Compound	Space group	Case	Theory	Average volume per atom [A^3/atom]
V2Ni3Pd	#25	-	SevenNet-0 (machine-learned potential)	12.1
Cu2NiSiO4	P2/m	+0.8% uniaxial strain along [001]	r²SCAN	10.0